Simulation summary

When an a-SiO2/largely crystalline HfO2 stack with a dipole layer of 50% Bi/50% Ge oxide is calculated with DFT-r2SCAN (remark: a learned potential made the glass), the threshold shift is -0.493 V, the added thickness is 2.933 Å and the energy per cation from its crystalline oxide is -0.119 eV.

We ran DFT-r2SCAN on an a-SiO2/largely crystalline HfO2 stack with a dipole layer of 75% Ga/25% Eu oxide (remark: a learned potential made the glass) and found that its threshold shift is -0.096 V, its added thickness is 2.223 Å and its energy per cation from its crystalline oxide is 0.142 eV.